{"formula": "Mg6Zn2S3O2SeTe2", "sg": "#25", "xc": "DFT (r2SCAN)", "remark": "doubtful: the cell and its end members may not have kept one structure", "E_mix (ref. Zn8S3O2SeTe2 and Mg8S3O2SeTe2, both Pmm2) [meV per atom]": 51.90}
{"formula": "Mg3Zn5S3O2SeTe2", "sg": "#25", "xc": "hybrid DFT (HSE06)", "remark": "doubtful: it includes the strain energy of another functional's geometry", "E_mix (ref. Zn8S3O2SeTe2 and Mg8S3O2SeTe2, both Pmm2) [meV per atom]": -23.22}